Cl2 Cs1 Cu2 I1 [P2_1/m] was studied in HSE06 hybrid DFT, where its lattice constant a equals 7.776 Å, its lattice constant b equals 5.696 Å, its lattice constant c equals 8.956 Å, its density equals 4.103 g/cm³, its mean distance to the nearest neighbour equals 2.605 Å and its β of the conventional cell equals 110.9 °.
Within DFT (PBEsol), Au replacing Pt (site 3 of 3) in Ge3 Pt4 Ta1 Y2 [C222] (on 1 of 12 sublattice sites) is found to have a density of states within about 0.4 eV of the Fermi level of 0.556 states/eV per atom.
Hg replacing Al in Al1 Ca2 Ge1 P1 [P2_1/m] (Hg doping level: 12.5%) was studied in HSE06 hybrid DFT, where its calculated widest gap near the Fermi level equals 0.386 eV and its calculated gap between filled and empty levels equals 0.000 eV.
Al5 As3 Bi1 In1 P2 [P1] was studied in r2SCAN meta-GGA (remark: doubtful: it includes the strain energy of another functional's geometry), where its formation energy equals -0.5 eV per atom.
Within DFT (PBEsol), a neutral In-site vacancy (next to 1 As and 3 P) in As1 In5 P4 [I-4] (calculated in a cell of 30 atoms) (remark: doubtful: the moment doesn't fit the electron count, so bands are partly filled on this k-mesh) is found to have a net spin moment of the cell of 0.539 μB and a largest spin moment on one atom of 0.100 μB.
Cd2 S1 Se2 Zn1 [P3m1] was studied in HSE06 hybrid DFT, where its calculated widest gap near the Fermi level equals 1.775 eV and its calculated gap between filled and empty levels equals 1.775 eV.
Within SCAN, a neutral Na-site vacancy in Be2 Li1 Na1 P2 [P-3m1] (54-atom simulation cell, with respect to the elemental phases) (remark: doubtful: it includes the strain energy of another functional's geometry) is found to have a formation energy of 2.4 eV.
the Ac2 Cu2 O5(100) surface [C2/m] (thickness t = 12.7 Å) was studied in DFT (PBEsol), where its work function equals 4.2 eV.
S replacing Sb in a sheet of O1 Sb1 Se1 (on 1 of 10 sublattice sites) was studied in r2SCAN meta-GGA (remark: doubtful), where its electron affinity equals 4.3 eV.
Within r2SCAN meta-GGA, Ge replacing Si (5-fold site) in Cu1 La2 Pt4 Si3 [C222] (on 1 of 9 sublattice sites) is found to have a lattice constant a of 6.082 Å, a lattice constant b of 6.108 Å, a lattice constant c of 9.908 Å, a mean distance from the doped site to its 5 nearest neighbours of 2.567 Å and a change in volume per atom of 0.607 %.
A film with its surfaces parallel to the (100) planes of Ca4 N1 Sb2 (~10 Å thick, indexed on the ordered crystal's axes, outermost Ca replaced by Sr) was studied in r2SCAN meta-GGA, where its density of states within about 0.2 eV of the Fermi level equals 0.878 states/eV per atom.
the Pd1 Pt4 Ti5(110) surface [P4/mmm] (thickness t = 5.9 Å) was studied in r2SCAN meta-GGA, where its work function equals 4.0 eV.
Within HSE06 hybrid DFT, the Ba1 Pd2 Sr2(100) surface [Cmc2_1] (thickness t = 6.7 Å) (remark: doubtful: it includes the strain energy of another functional's geometry) is found to have a surface energy of 0.5 J/m².
Within r2SCAN+SOC, a neutral Br-site vacancy in Br1 Mo3 S3 [R-3] (calculated in a cell of 28 atoms) is found to have a density of states within about 0.4 eV of the Fermi level of 0.558 states/eV per atom.
As replacing N in Al1 N1 O1 Zn1 [Pca2_1] (on 1 of 8 sublattice sites) was studied in B1WC, where its calculated widest gap near the Fermi level equals 2.534 eV and its calculated gap between filled and empty levels equals 2.534 eV.
Within r2SCAN+rVV10, Br6 Cs1 Mn1 Y1 [P312] (remark: doubtful) is found to have a hole mass (harmonic mean over directions) of 3.908 m_e.
Within MS1, Ag2 S2 Se1 Te1 [Cmc2_1] is found to have a mean electron effective mass of 1.13 electron masses.
the Ru1 Zr5(110) surface [P4/mmm] (thickness t = 9.2 Å) was studied in EV93, where its calculated band gap equals 0.0 eV.
the Co1 Fe4 Si1(110) surface [P4/mmm] (thickness t = 7.9 Å) was studied in HSE06 hybrid DFT (remark: doubtful: it includes the strain energy of another functional's geometry), where its surface energy equals 1.9 J/m².
Hf3 Mo4 Si4 Zr1 [Pm] was studied in SevenNet-l3i5 (machine-learned potential), where its transverse speed of sound in a polycrystal equals 2.477 km/s and its elastic Debye temperature equals 323.8 K.
Within optB88-vdW, the (010) surface of Pd4Cu3In2 [C2/m] (8.1 Å film) (remark: doubtful: it includes the strain energy of another functional's geometry) is found to have a surface energy of 1.5 J/m².
the In1 La1 O1 Se2(100) surface [P4/nmm] (thickness t = 6.1 Å) was studied in r2SCAN meta-GGA, where its surface energy equals 0.7 J/m².
Within PET-OMat-S (machine-learned potential), the Cr4 Fe1 Nb5(110) surface [P4/mmm] (thickness t = 6.5 Å) is found to have a surface energy of 2.4 J/m².
Ni4 Rh1 Sc1 [F-43m] was studied in SCAN+rVV10, where its density of states within about 0.4 eV of the Fermi level equals 1.128 states/eV per atom, its spin polarisation near the Fermi level equals -54.23 % and its largest spin moment on one atom equals 0.619 μB.